1. NaLiSO4 (space group I-4, No. 82): PBEsol lowest zone-centre optic mode frequency (negative when imaginary) 104.8 1/cm, average electronic part of the relative permittivity 2.138, n_∞ (orientational average) 1.462, optical birefringence (extraordinary minus ordinary) 0.004; vs measured: NaLiSO4 (trigonal 3m, P31c): refractive index = 1.49 (in the basal plane)
2. HfZr2 (space group P6/mmm, No. 191), (0001) biaxial strain, ε = -0.5%: r2SCAN lowest zone-centre optic mode frequency (negative when imaginary) 104.2 1/cm
3. Hf2CdN (space group Cmcm, No. 63): PBEsol lowest zone-centre optic mode frequency (negative when imaginary) 60.34 1/cm
4. PdGa2 (space group Fm-3m, No. 225): HSE06 lowest zone-centre optic mode frequency (negative when imaginary) 154.9 1/cm
5. Cd3Zn3S2Te4 (space group Cm), +0.5% biaxial strain in the (001) plane: Stillinger-Weber (force field) lowest zone-centre optic mode frequency (negative when imaginary) 51.03 1/cm
6. BiO2 (space group C2/c, No. 15), [001] axis strained uniaxially by +1%: r2SCAN lowest zone-centre optic mode frequency (negative when imaginary) 55.60 1/cm, average electronic part of the relative permittivity 6.251, n_∞ (orientational average) 2.500
7. NbRh2Hg (space group I4/mmm, No. 139), +2% (001) biaxial strain, out-of-plane dimension fixed: PBEsol lowest zone-centre optic mode frequency (negative when imaginary) 77.94 1/cm
8. MgNi2Sb (space group Fm-3m): LDA lowest zone-centre optic mode frequency (negative when imaginary) 106.1 1/cm